First-principles data

Q: What does PBEsol on HSE06 geometries give for a P substitutional on Si paired with an O interstitial in β-Si₃N₄ (charge 0, spin 1/2, about Cs symmetry, nucleus: P with 1 O at 1.49 Å and 3 N at 1.66 to 1.69 Å, part of the defect, 3.0 Å from the atom with the most spin)?
A: The net spin on the atom (in its Voronoi cell) is -0.001 electrons.

Task: estimate the r²SCAN+rVV10 result for single Zn atom on freestanding monolayer 1H-MoSe₂ with one Mo and three adjacent Se atoms removed from the upper face (adsorbed state reached from the upper face, periodic substrate layer of 77 atoms).
Answer: highest filled level relative to the vacuum (on the atom's side) -5.43 eV and lowest empty level relative to the vacuum (on the atom's side) -4.78 eV

Q: What does PBE0-D3(BJ)//ωB97X-D3(BJ) give for the gas-phase dissociative electron attachment e⁻ + GaCl2(NMe3) → GaCl2⁻ + NMe3 (remark: not checked against measurements)?
A: The thermochemical threshold energy at 0 K is -1.79 eV.

Task: estimate the LAK on r²SCAN geometries result for a Zn atom (bonded to 4 O; 3.30 Å from the defect) at an O vacancy holding one H (charge +1; as H on metal; the missing O was bonded to 2 In and 1 Ga; nearest metals Ga at 1.7 Å, In at 2.1 Å, Zn at 3.3 Å, In at 3.4 Å and In at 3.6 Å) in amorphous InGaZnO4 of low density (4.75 g/cm³) (remark: such values missed their lab check; a learned potential made the glass; includes a lasting rearrangement of the glass).
Answer: quadrupole coupling C_Q of ⁶⁷Zn -30.3 MHz

Task: estimate the HSE06 hybrid DFT result for Mn at a substitutional site in Si (charge 0, spin 3/2, about C3v symmetry, nucleus: Si with 4 Si at 2.36 to 2.37 Å, 5.94 Å from the atom with the most spin, mean of 6 alike) (remark: may be spin-contaminated; the isotropic part lacks core polarization).
Answer: isotropic ²⁹Si hyperfine coupling a 3.05 MHz and axial ²⁹Si hyperfine coupling b (A∥ = a + 2b) 1.07 MHz

Q: What does r²SCAN-D4//ωB97X-D3(BJ) give for the reaction Rh(CH₂CHCH₂)₃(g) + SiHCl₃(g) → Rh(CH₂CHCH₂)₂(SiCl₃)(g) + CH₃CHCH₂(g) (remark: not checked against measurements)?
A: The reaction enthalpy at 298 K is -71.4 kJ/mol.

Q: What does PBE0-D3(BJ)/SMD//B3LYP-D4 give for Si–O bond cleavage in SiF₃-OSi(NH₂)₃ (silicon oxynitride cluster model) by H2O in aqueous solution (3 additional explicit water molecules, pure water, associative mechanism) (remark: this method missed its lab check)?
A: The Gibbs energy of the third intermediate relative to the separated reactants (adduct, 25 °C) is 19.3 kJ/mol, the Gibbs energy of the fourth transition state relative to the separated reactants (Si-O breaks, 25 °C) is 20.2 kJ/mol and the Gibbs energy of the product complex relative to the separated reactants (25 °C) is -29.4 kJ/mol.

Q: What does ωB97M-V/SMD//B3LYP-D4 give for the fifth transition state in the aqueous cleavage of the Si-N bond of Si(NH2)3-NHSi(CH3)3 (a cluster model of SiCN) by acid hydrolysis with H3O⁺ (3 further explicit waters, etchant at 1 mol/L, associative path; at this point: H transfer)?
A: The Si-N Wiberg bond order (bond to the leaving group) is 0.54, the intrinsic atomic orbital charge on the central Si is 1.74 e and the intrinsic atomic orbital charge on the leaving N is -0.95 e.

Task: estimate the r²SCAN ΔSCF on r²SCAN+rVV10 geometries result for a surface Al atom (bonded to 3 O, and to Cl of the adsorbate; 0.4 Å above the adsorbate-free surface's top heavy atom; one of 2 alike) beside the adsorbed product of the step HfCl3* → HfCl2* + Cl* (earlier: HfCl4 dissociates at its bond to Cl) on clean α-Al₂O₃(0001) (adsorbed at a surface density of 0.73 × 10¹⁴ per cm²) (remark: its lab check passed, but had no case like this; its calibration, in a metal, may not carry over; the product may have lower forms).
Answer: core-level Al 2p3/2 binding energy (from the vacuum level of the adsorbate-free surface, calibrated to one measured line) 79.12 eV

Q: What does r2SCAN meta-GGA give for the CsCl-type RhAl(110)–rock-salt TiN(111)–CsCl-type RhAl(110) trilayer with 7 atomic planes of Ti-terminated TiN (bottom layer first, near-coincidence cell with 6, 10 and 6 surface unit cells, strain no more than 1.7%, twist angles between neighbouring crystals' close-packed directions θ_1 = 19°, θ_2 = 19°) (remark: an idealized interface)?
A: The interlayer spacing (between the lower RhAl and the TiN) is 2.37 Å, the shortest Al-N distance (between the lower RhAl and the TiN) is 3.56 Å, the shortest Al-Ti distance (between the lower RhAl and the TiN) is 2.65 Å, the shortest Rh-N distance (between the lower RhAl and the TiN) is 3.54 Å and the shortest Rh-Ti distance (between the lower RhAl and the TiN) is 2.46 Å.

Task: estimate the PBEsol at r²SCAN's lattice result for C on O's site next to Ge on In's site in bixbyite In2O3 in Ia-3 (charge +3, C1 symmetry).
Answer: mean distance from C to 2 O neighbours (for the defect's C) 1.288 Å

Q: What does r2SCAN meta-GGA give for the 30° Shockley partial in BN in F-43m (Burgers vector 1/6⟨112⟩, line along ⟨110⟩, glide plane (111), core structure: shuffle set, without the glide set's core column, dipole array with cores 12 Å apart) (remark: this method missed its lab check)?
A: The core energy above that of the lowest structure in r2SCAN (mean of the B and N cores) is 0.946 eV/Å.

Q: What does ωB97M-V/SMD//B3LYP-D4 with no outer waters give for aqueous [Co(C2H3N3)(H2O)5]²⁺ (octahedral, quartet, ligand bound by 1 ring N, protonated at ring N; ligand, in any protonation state: 1,2,3-triazole)?
A: The Wiberg bond order from Co to the ligand's ring N is 0.21, the lowest Wiberg bond order from Co to water is 0.15 and the highest Wiberg bond order from Co to water is 0.16.

Task: estimate the transition-state theory on ωB97M-V//r²SCAN+rVV10 result for the reaction Ru(acac)2(CO)2 → Ru(acac)2(CO)* + CO (Ru(acac)2(CO)2 = bis(acetylacetonato)dicarbonylruthenium) at a full inhibitor layer of (dimethylamino)trimethylsilane (bound by SiMe3(NMe2) + H* → SiC3H9* + C2H7N; 2.8 per nm²), less one molecule per cell, on a-SiO₂ with a surface OH coverage of 4.1 per nm² (supercell area 1.45 nm², p_gas = 10 Pa) (remark: not checked against measurements; an unconfirmed saddle; crowded by its periodic images; one patch of a glass that a learned potential made; the slab has a lower form; with estimated vibrations).
Answer: log10 of the net rate per site in s⁻¹, ignoring competing reactions (150 °C) -14.0, log10 of the net rate per site in s⁻¹, ignoring competing reactions (250 °C) -12.0 and log10 of the net rate per site in s⁻¹, ignoring competing reactions (350 °C) -10.7

Task: estimate the transition-state theory on r²SCAN+rVV10 (no better than guessing on published processes) result for the initial uptake of tetrakis(dimethylamido)molybdenum after the inhibitor (dimethylamino)trimethylsilane (100 Pa; a full layer wherever it stays) on adsorbate-free W(110) against non-crystalline Si₃N₄ with 4.3 NH₂ and 4.3 NH per square nanometre (p_precursor = 10 Pa) (remark: this method missed its lab check on sticking probabilities; first steps on ideal surfaces, not a film's selectivity; one patch of a glass that a learned potential made; the reference surface relaxed to a lower form; the slab has a lower form; this approach missed its lab check on selectivity; uptake on W(110) may be too high).
Answer: log10 of the uptake rate on W(110) over that on Si3N4 (150 °C) -14.2, log10 of the uptake rate on W(110) over that on Si3N4 (250 °C) -12.1 and log10 of the uptake rate on W(110) over that on Si3N4 (350 °C) -10.7

Q: What does r2SCAN meta-GGA give for Si on O's site in cubic Y2O3 in Ia-3?
A: The unpaired electrons (charge +6) is 0.0, the unpaired electrons (charge +5) is 1, the unpaired electrons (charge +4) is 0.0, the unpaired electrons (charge +3) is 1, the unpaired electrons (charge +2) is 0.0 and the unpaired electrons (charge 0) is 0.0.

Task: estimate the DFT-LDA result for GaN (wurtzite), Sc content 20.8% of cation sites (relaxed lattice parameters and positions (zero stress), one Ga₃₈Sc₁₀N₄₈ SQS, no configurational averaging) (remark: not checked against measurements).
Answer: static permittivity perpendicular to c (at fixed strain) 10.52 and static permittivity along c (at fixed strain) 12.31

Q: What does ωB97M-V//r²SCAN+rVV10 give for the etch step *Ti + *OH + HF(g) + HF(g) → *Ti-F + HF(g) + H2O(g) (HF turning OH into H2O, with a second HF as the proton's relay) on hydroxylated (001) surface of anatase TiO₂ with 4.7 terminal OH per nm² (1.28 nm² supercell) (remark: not checked against measurements)?
A: The co-adsorption energy of both molecules before reaction (negative if bound) is -1.08 eV and the reaction energy (from the separated reactants to the separated products, at the best site found) is -0.46 eV.

Q: What does r²SCAN+rVV10 give for the etch step (*Si)SiH3 + *Ge-H → *Si + *Ge + SiH4(g) (SiH4 leaving, with a neighbour's H; once the site has reacted with 2 H2) on (2×1)-reconstructed Si₀.₅Ge₀.₅(100) surface with each dimer atom terminated by one hydrogen atom (cleaving the 2.35 Å bond of the Si initially bound to H (1.48, 1.48, 1.49 Å) and a second Si (2.35 Å), 1.22 nm² slab cell) (remark: not checked against measurements; may include the relief of strain in an etched pit; one random arrangement of the alloy)?
A: The reaction energy (to the adsorbed products, before desorption) is 1.18 eV.

Q: What does r²SCAN+rVV10 give for SiH₄ on clean Ir(111) (coverage 0.98 per nm², reacted: split into SiH (on Ir) and 3 × H (on Ir), 3 Si-H bonds opened)?
A: The nonlocal dispersion term of the adsorption energy is -0.33 eV.

Task: estimate the r²SCAN+rVV10 result for magnesium- and titanium-codoped wurtzite AlN, with 16.7% and 16.7% of cation sites occupied, respectively ((0001) film, ε_xx = ε_yy = -2%, single SQS cell (Al₃₂Mg₈Ti₈N₄₈)) (remark: this method missed its lab check).
Answer: optical permittivity perpendicular to c 4.93 and optical permittivity along c 5.22

Q: What does RPBE//r²SCAN+rVV10 give for the removal of one surface atom as CuBr2(g) on Br-covered Cu(111) at a coverage of 13.7 Br atoms/nm², starting from the clean surface (0.66 nm² supercell) (remark: not checked against measurements; a rebuilt layer, which a real surface needn't reach; an upper bound)?
A: The removal energy (at the easiest site found, with any ligands taken from the surface) is 1.10 eV.

Q: What does r2SCAN meta-GGA give for an additional antimony atom in the amorphous W₂N matrix (starting positions at the largest voids, after relaxation, mean over sites) (remark: not checked against measurements; a learned potential made the glass; the glass settled further at some sites)?
A: The solution energy (against bulk Sb) is 0.59 eV.

Q: What does r²SCAN+rVV10 give for a freestanding (110)-oriented Hf₀.₅Zr₀.₅O₂ thin film 7 cation layers thick, cut from the ferroelectric orthorhombic Pca2_1 phase ([001] polar axis, Hf and Zr on alternating atomic planes, pristine surfaces) (remark: not checked against measurements)?
A: The mean bond length of O bound to 2 cations (at the face with the lower vacuum level) is 2.01 Å, the mean Bader charge of O bound to 2 cations (at the face with the lower vacuum level) is -1.26 e, the mean bond length of O bound to 3 cations (at the face with the lower vacuum level) is 2.11 Å and the mean Bader charge of O bound to 3 cations (at the face with the lower vacuum level) is -1.31 e.